{"formula": "isolated neutral Pd–Hg diatomic system", "case": "lowest-energy state found, zero impact parameter, as a function of c.m. collision energy", "xc": "scalar-relativistic CCSD(T)", "remark": "not checked against measurements", "r_min(E = 1 eV) [Å]": 2.119, "r_min(E = 3 eV) [Å]": 1.985, "r_min(E = 10 eV) [Å]": 1.773, "r_min(E = 30 eV) [Å]": 1.540, "r_min(E = 100 eV) [Å]": 1.258, "r_min(E = 300 eV) [Å]": 0.999}
{"formula": "isolated neutral Ne–Co diatomic system", "case": "lowest-energy state found, zero impact parameter, as a function of c.m. collision energy", "xc": "scalar-relativistic Hartree-Fock", "remark": "not checked against measurements", "r_min(E = 1 eV) [Å]": 2.079, "r_min(E = 3 eV) [Å]": 1.664, "r_min(E = 10 eV) [Å]": 1.348, "r_min(E = 30 eV) [Å]": 1.103, "r_min(E = 100 eV) [Å]": 0.831, "r_min(E = 300 eV) [Å]": 0.596}
{"formula": "isolated neutral F–Mg diatomic system", "case": "lowest-energy state found, zero impact parameter, as a function of c.m. collision energy", "xc": "scalar-relativistic MP2", "remark": "not checked against measurements", "r_min(E = 1 eV) [Å]": 1.280, "r_min(E = 3 eV) [Å]": 1.236, "r_min(E = 10 eV) [Å]": 1.131, "r_min(E = 30 eV) [Å]": 0.977, "r_min(E = 100 eV) [Å]": 0.717, "r_min(E = 300 eV) [Å]": 0.4918}
{"formula": "isolated neutral Mg–Tl diatomic system", "case": "lowest-energy state found, zero impact parameter, as a function of c.m. collision energy", "xc": "scalar-relativistic ωB97M-V", "remark": "not checked against measurements; lacks spin-orbit coupling, which matters here", "r_min(E = 1 eV) [Å]": 2.268, "r_min(E = 3 eV) [Å]": 2.008, "r_min(E = 10 eV) [Å]": 1.668, "r_min(E = 30 eV) [Å]": 1.356, "r_min(E = 100 eV) [Å]": 1.057, "r_min(E = 300 eV) [Å]": 0.806}